Within GGA-PBEsol, Sn6NO (space group R-3) is found to have a DOS within ~0.2 eV of EF of 0.560 states/eV per atom, an elastic modulus C11 of 77.18 GPa, an elastic modulus C12 of 66.34 GPa, an elastic modulus C13 of 59.18 GPa, an elastic modulus C33 of 74.59 GPa and an elastic modulus C44 of -5.69 GPa.
Within revTPSS, MoCdN₂ (space group #186) is found to have a DOS within ~0.2 eV of EF of 0.150 states/eV per atom.
As₂Ga₂S₃Te₃ (space group #160) was studied in HSE (remark: doubtful: the average over energy may be far from the value at the Fermi level itself, and can even change the other way), where its DOS within ~0.2 eV of EF equals 0.086 states/eV per atom.
Mn2TiS4 (space group Cm) (-1.6% biaxial strain in the (001) plane) was studied in GGA-PBEsol, where its DOS within ~0.2 eV of EF equals 0.629 states/eV per atom, its spin polarization near EF equals -23.47 %, its largest local magnetic moment (spin contribution) equals 1.368 μ_B, its total energy per atom referenced to zero strain equals 5.045 meV/atom and its average of the two in-plane principal stresses (tension taken as positive) equals -3.708 GPa.
Within r²SCAN, Ni₃Pt₂Co₂ (space group #160) is found to have a DOS within ~0.2 eV of EF of 1.003 states/eV per atom, a spin polarization near EF of -70.58 % and a largest local magnetic moment (spin contribution) of 1.973 μ_B.
Within HSE, Li₂CoMn (space group #123) is found to have a DOS within ~0.2 eV of EF of 0.328 states/eV per atom, a spin polarization near EF of -30.35 % and a largest local magnetic moment (spin contribution) of 4.191 μ_B.
SnPtRhSc (space group #119) was studied in LAK (remark: doubtful: the average over energy may be far from the value at the Fermi level itself, and can even change the other way), where its DOS within ~0.2 eV of EF equals 0.304 states/eV per atom.
CdPd₂Ba (space group #59) (using the BaPd₂Ga cell parameters) was studied in AM05, where its DOS within ~0.2 eV of EF equals 0.388 states/eV per atom.
Within r²SCAN, NbBaSr₂O₆ (space group #12) is found to have a DOS within ~0.2 eV of EF of 0.969 states/eV per atom.
In₃Te (space group #44) was studied in HSE, where its DOS within ~0.2 eV of EF equals 0.247 states/eV per atom and its Fermi-surface average of vF equals 10.61 10⁵ m/s.
Within GGA-PBEsol, ThCr2Si2-type BaPd2As2 (space group I4/mmm) is found to have a DOS within ~0.2 eV of EF of 0.440 states/eV per atom.
In₂NiIr₂Nb₃Mg (space group #38) was studied in GGA-PBEsol, where its DOS within ~0.2 eV of EF equals 0.519 states/eV per atom, its VRH shear modulus G equals 77.19 GPa, its Hill-averaged Young's modulus equals 203.1 GPa, its polycrystalline Poisson's ratio ν (Hill average) equals 0.316, its longitudinal wave velocity of the polycrystalline aggregate equals 5.094 km s⁻¹ and its shear sound speed (polycrystalline) equals 2.645 km s⁻¹.